First-principles data

Ta at an interstitial site in rhombohedral ZnInGaO4 (indium gallium zinc oxide) in R3m was studied in DFT-r2SCAN (remark: this charge state isn't settled), where its r_min(Ta–O), charge state q = +3 equals 1.92 Å.